DFT results

Crystal; Symmetry; System; Theory; Remark; Result
Be2Hg4TeSe5; Cm; -3% biaxial strain in the (001) plane; PET-OMAD-S+D3(BJ) (machine-learned potential); -; "energy relative to the unstrained cell 14.88 meV/atom; mean in-plane stress, positive in tension -3.369 GPa"
KAlSeTe; I2₁2₁2₁; +2.4% uniaxial strain along [010]; PBEsol+D3(BJ); doubtful: it relaxed to a cell whose proportions differ from the given one's by over 8%; "energy relative to the unstrained cell 2.271 meV/atom; uniaxial stress, positive in tension 1.063 GPa"
BeZn₃Te₄; I-42m; -2% biaxial strain in the (001) plane; OFR2; -; "energy relative to the unstrained cell 6.186 meV/atom; mean in-plane stress, positive in tension -1.680 GPa"
ordered Ba₀.₅Sr₀.₅Te; R-3m; +3% uniaxial strain along [11-20], other dimensions held; SG4; -; "energy relative to the unstrained cell 5.812 meV/atom; uniaxial stress, positive in tension 1.586 GPa"
matlockite-type BaFCl; P4/nmm; +1.2% shear strain between [001] and [110]; DFT (PBEsol); -; "energy relative to the unstrained cell 0.208 meV/atom; shear stress 0.246 GPa"
ordered Ga₀.₇₅Al₀.₂₅P₀.₂₅As₀.₇₅; Pmm2; +1.5% biaxial strain in the (001) plane, other dimensions held; r2SCAN meta-GGA; -; "energy relative to the unstrained cell 5.323 meV/atom; mean in-plane stress, positive in tension 2.484 GPa"
RbCsMgBrCl3; I4mm; +1% biaxial strain in the (001) plane; PET-OMAD-S (machine-learned potential); -; "energy relative to the unstrained cell 0.848 meV/atom; mean in-plane stress, positive in tension 0.436 GPa"
K2CuIrH6; P-3m1; +0.5% biaxial strain in the (0001) plane; DFT (PBEsol); -; "energy relative to the unstrained cell 0.030 meV/atom; mean in-plane stress, positive in tension 0.268 GPa"
MgZnSe2; P3m1; -3% uniaxial strain along [0001]; MACE-MPA-0 (machine-learned potential); -; "energy relative to the unstrained cell 4.932 meV/atom; uniaxial stress, positive in tension -1.981 GPa"
CsClF₆; R-3; +1.6% biaxial strain in the (0001) plane, other dimensions held; optB88-vdW; -; "energy relative to the unstrained cell 0.291 meV/atom; mean in-plane stress, positive in tension 0.694 GPa"
AlB₂N₃; Cm; -2% uniaxial strain along [100]; r²SCAN+rVV10; -; "energy relative to the unstrained cell 3.049 meV/atom; uniaxial stress, positive in tension -5.334 GPa"
Mg₂CdHgZn₂Te₆; P2; -1.2% biaxial strain in the (001) plane; DFT (PBEsol); -; "energy relative to the unstrained cell 2.128 meV/atom; mean in-plane stress, positive in tension -1.018 GPa"